At the r2SCAN+D3(BJ) level, GaSc2Sn3(001) (space group I41/amd) (15.1 Å thick film) shows a density of states within about 0.2 eV of the Fermi level of 0.482 states/eV per atom.
At the r²SCAN level, the neutral O_i defect in Cr2Ir (space group Fd-3m) (calculated in a cell of 24 atoms) shows a density of states within about 0.4 eV of the Fermi level of 0.699 states/eV per atom.
According to r²SCAN, NiV(110) (space group P4/mmm) (10.6 Å thick film) has a mean distance to the nearest neighbour of 2.457 Å, a distance between the film's outermost nuclei of 8.748 Å and a shortest distance between two atoms of 2.425 Å.
According to rVV10, the neutral Cu_i defect in Bi2Sb4SeTe8 (space group P3m1) (45-atom simulation cell, with respect to the elemental phases) has a defect formation energy of 0.8 eV.
At the r2SCAN+D3(BJ) level, Au3GaInSb(100) (space group P21/m) (7.7 Å thick film) (remark: doubtful) shows a work function of 4.4 eV.
At the HSE level, AlLa6Sb2(10-10) (space group P-62m) (22.0 Å thick film) shows a work function of 2.7 eV.
At the GGA-PBEsol level, AlCuMg2(11-20) (space group P63/mmc) (10.9 Å thick film) shows a work function of 4.0 eV.
At the SCAN+rVV10 level, Nb substituting for Hf (site 4 of 4) in Hf4TiV2N7 (space group R3m) (25% Nb) (remark: not the ground state; doubtful) shows a density of states within about 0.4 eV of the Fermi level of 0.465 states/eV per atom.
According to r²SCAN, the Tl_In defect (site 2 of 3) in AgBa2In4Pd3 (space group C222) (1 in every 12 substituted) has a density of states within about 0.4 eV of the Fermi level of 0.546 states/eV per atom.
According to GGA-PBEsol, MnPt3Sb8(0001) (space group R-3) (3.7 Å thick film) (remark: not the ground state; doubtful) has a density of states within about 0.2 eV of the Fermi level of 0.435 states/eV per atom.
At the HSE level, the Ge_Ti defect in 1T-titanium diselenide (1 in every 9 substituted) (remark: doubtful: it includes the strain energy of another functional's geometry) shows a substitution energy of 3.9 eV.
According to r2SCAN+D3(BJ)-ATM, Pd2Sr2Zn3(010) (space group C2/m) (10.3 Å thick film) has a density of states within about 0.2 eV of the Fermi level of 0.423 states/eV per atom.
According to HSE, Nb2Si6W (space group C222) has an elastic Debye temperature of 663.8 K.
At the PET-OMat-S+D3(BJ) (machine-learned potential) level, a neutral Zn-on-Mg antisite (site 1 of 2) in Mg4CdZnO6 (space group C2/m) (24-atom cell, from the pure elements) shows a defect formation energy of 3.0 eV.
According to r2SCAN+SOC, the Ga_Hg defect (site 1 of 3) in ordered Cd0.5Hg0.5Te (space group Pm) (1 in every 6 substituted) (remark: doubtful: it includes the strain energy of another functional's geometry) has a substitution energy of 0.3 eV.
At the HSE level, Ba substituting for Cs in Cs2Li2HfSe4 (space group C222) (1 in 8) shows a calculated widest gap near the Fermi level of 2.768 eV, a calculated gap between filled and empty levels of 0.428 eV, a net spin moment of the cell of 1 μB and a largest spin moment on one atom of 0.180 μB.
According to DFT-LDA, the In_Si defect (site 5 of 7) in 21R-silicon carbide (14.3% In-doped) (remark: doubtful) has a net spin moment of the cell of 0.210 μB and a largest spin moment on one atom of 0.099 μB.
According to r²SCAN, the Cl_S defect (4-fold site) in S8Zr5 (space group R-3m) (1 in every 32 substituted) (remark: doubtful: the cells may differ in a second way, such as a distortion that only some of them made, so their differences needn't come from the stated change) has a density of states within about 0.4 eV of the Fermi level of 0.352 states/eV per atom.
According to DFT-LDA, a sheet of ordered SnS1.5Se0.5 (space group P-1) (1-layer) has a calculated smallest direct gap of 1.220 eV.
According to r2SCAN+rVV10, a neutral Al interstitial in CaAl2Si2 (space group P63/mmc) (30-atom cell) has a density of states within about 0.4 eV of the Fermi level of 0.192 states/eV per atom.
According to HSE, Al2GaPSb2 (space group P3m1) has a calculated widest gap near the Fermi level of 0.256 eV and a calculated gap between filled and empty levels of 0.256 eV.
At the r²SCAN level, GeSi11 (space group P31m) shows a lattice constant a of 6.661 Å and a lattice constant c of 6.357 Å.
According to r2SCAN+rVV10, C5Ta6 (space group C2/m) has a volume of 12 Å³/atom.
At the GGA-PBEsol level, Bi2OSr3(110) (space group Cmcm) (7.5 Å thick film) (remark: doubtful) shows a density of states within about 0.2 eV of the Fermi level of 0.295 states/eV per atom.
At the GGA-PBEsol level, Au substituting for Ga in V2GaC (space group P63/mmc) (1 in 8) shows a density of states within about 0.4 eV of the Fermi level of 0.570 states/eV per atom.
At the HSEsol level, the (001) surface of HfTiCu (space group P4/nmm) (10.6 Å film) shows a density of states within about 0.2 eV of the Fermi level of 0.924 states/eV per atom.
At the r²SCAN level, Te substituting for Se (site 1 of 2) in Pb8S5Se3 (space group P2/m) (1 in 6) shows a lattice constant a of 7.450 Å, a lattice constant b of 8.583 Å, a lattice constant c of 7.447 Å, a mean distance from the doped site to its 6 nearest neighbours of 3.150 Å and a change in volume per atom of 1.136 %.
At the GGA-PBEsol level, a (110) film of Hf2RhZn (about 9 Å thick, with Ir for the outermost Rh) shows a calculated band gap of 0.0 eV.
At the r²SCAN level, Be2CdHgTe4 (space group I-42m) shows an elastic Debye temperature of 210.2 K.
According to r²SCAN, Hf2MnRh(110) (space group Fm-3m) (9.0 Å thick film) has a net moment of 0.4 μB/atom.
At the r2SCAN+SOC level, Cu2InMg (space group Fm-3m) (remark: doubtful: it includes the strain energy of another functional's geometry) shows an energy of formation of -0.1 eV/atom.
According to HSE06+D3, a sheet of As2S2Se (space group P21/c) (layer count 2) has a calculated band gap of 2.6 eV. When bulk As2S2Se (amorphous) is measured, the optical gap is 1.79 eV (298 K, glass; edge at 15% transmission, 0.178 cm thick (absorption about 8 cm-1), optical transmission).